First-principles data

| Crystal | Symmetry | System | Theory | Remark | Highest-frequency Γ mode without LO–TO splitting [cm^-1] |
|---|---|---|---|---|---|
| Cs2Cd2SnTe4 | C2/m | - | PET-MAD-S 1.6 (machine-learned potential) | without LO-TO splitting | 159 |
| Sc2GeSe4 | R-3m | - | PET-OMat-S+D3(BJ) (machine-learned potential) | without LO-TO splitting | 290 |
| CdSnP2 chalcopyrite | - | - | PBEsol | without LO-TO splitting | 339 |
| MgSnO3 | P2_1/m | - | optB88-vdW | without LO-TO splitting | 680 |
| Sc3In2YN6 | Amm2 | - | PBEsol | without LO-TO splitting | 572 |
| Ta2NbSi2 | P4/mbm | - | PET-OMAD-S (machine-learned potential) | without LO-TO splitting | 465 |
| YZrTaO6 | P42nm | - | SevenNet-l3i5 (machine-learned potential) | without LO-TO splitting | 777 |
| Y2ZrAs3 | I4/mmm | - | HISS | without LO-TO splitting | 233 |
| MgCuZn2O4 | Pmm2 | - | rVV10 | without LO-TO splitting | 586 |
| CaZrBi2 | R-3m | +2.4% axial strain in the [1-100] direction | PET-OMat-S (machine-learned potential) | without LO-TO splitting | 170 |
| K2VMnF6 | Fm-3m | - | SevenNet-0 (machine-learned potential) | without LO-TO splitting | 435 |
| Sb3AlAs4 | P3m1 | at the lattice parameters of In3AlAs4 | PBEsol | without LO-TO splitting | 336 |